{"compound": "amorphous InGaZnO4 of low density (5.24 g/cm³)", "system": "Zn atom (bonded to 4 O at 1.91 to 2.09 Å), defect-free, quenched sample 1", "method": "r2SCAN with semicore states", "remark": "such values missed their lab check; a learned potential made the glass", "electric quadrupole interaction constant C_Q(⁶⁷Zn) [MHz]": -16.7}